{"formula": "extra N atom at an interstitial site in an m-HfO2(010) stack between TiN(001) electrodes, O-enriched by 3.7 per nm²", "case": "1.7 Å from the electrode's outer plane at interface 1, 9.4×10¹³ per cm²", "xc": "DFT-r2SCAN", "remark": "one site in one model; only its sign was checked against measurements", "change in the barrier to electrons at the gate electrode (positive when the effective work function goes up) [eV]": 0.04}
{"formula": "O interstitial in a TiN(001)/monoclinic ZrO2(010)/TiN(001) stack", "case": "2.0 Å from the electrode's outer plane at interface 1, 9.2×10¹³ per cm²", "xc": "DFT-PBEsol", "remark": "one site in one model; the defect moves or rebonds away from this site; the oxide holds a little charge at the Fermi level; only its sign was checked against measurements", "change in the barrier to electrons at the gate electrode (positive when the effective work function goes up) [eV]": 0.19}
{"formula": "Al_Ti defect in a TiN(111)/orthorhombic Hf0.5Zr0.5O2/TiN(111) capacitor", "case": "in the electrode's outer plane at interface 1, at a site bonded to 3 N + 1 O + 1 Zr, 6.3×10¹³ per cm²", "xc": "DFT-r2SCAN", "remark": "one site in one model; includes another atom's leaving its site; the oxide holds a little charge at the Fermi level; only its sign was checked against measurements", "change in the barrier to electrons at the gate electrode (positive when the effective work function goes up) [eV]": 0.03}
{"formula": "Al on Ti's site in a stack of amorphous HfO2 between Ti3AlC(001) electrodes", "case": "in the electrode's outer plane at interface 1, at a site bonded to 4 Al + 1 C + 1 O, 7.2×10¹³ per cm²", "xc": "LAK", "remark": "one site in one model; the oxide holds a little charge at the Fermi level; only its sign was checked against measurements", "change in the barrier to electrons at the gate electrode (positive when the effective work function goes up) [eV]": -0.02}
{"formula": "V_O defect in a stack of a-SiO2 sandwiched between TiN(001) electrodes, with added O at an areal density of 1.7 nm⁻²", "case": "1.9 Å from the electrode's outer plane at interface 2, at a site bonded to 1 Si + 1 Ti, 8.6×10¹³ per cm²", "xc": "DFT-r2SCAN", "remark": "one site in one model; only its sign was checked against measurements", "change in the barrier to electrons at the gate electrode (positive when the effective work function goes up) [eV]": 0.21}
{"formula": "interstitial O in a stack of monoclinic HfO2(010) between Mo(110) electrodes with 5.6 more O per nm²", "case": "3.8 Å from the electrode's outer plane at interface 1, in the monoclinic HfO2, 9.4×10¹³ per cm²", "xc": "DFT-r2SCAN", "remark": "one site in one model; the defect moves or rebonds away from this site; only its sign was checked against measurements", "change in the barrier to electrons at the gate electrode (positive when the effective work function goes up) [eV]": 0.03}
{"formula": "interstitial N in a metal/insulator/metal stack of amorphous HfO2 between W(110) electrodes, with 6.2 more O per nm²", "case": "1.3 Å from the electrode's outer plane at interface 1, 8.8×10¹³ per cm²", "xc": "DFT-HSE06", "remark": "one site in one model; includes a wider rearrangement of the stack; only its sign was checked against measurements", "change in the barrier to electrons at the gate electrode (positive when the effective work function goes up) [eV]": 0.13}